We ran r²SCAN+SOC on a substitutional Hf impurity at the Sc site (Hf_Sc) in 2H-CuScO2 (1 in 8) (remark: doubtful: it includes the strain energy of another functional's geometry) and found that its substitution energy is 2.05 eV.